Formula & Symmetry & Functional & Lowest optical phonon at the zone centre (negative if imaginary) [cm⁻¹] \\
\hline
Zr2Ge2TeO & P4mm & MACE-MPA-0 (machine-learned potential) & -211.8 \\